Computed values

[DFT-r2SCAN] Al₈P₃As₂Sb₃ in Pm, monoclinic: CBM effective mass = 0.30 m_e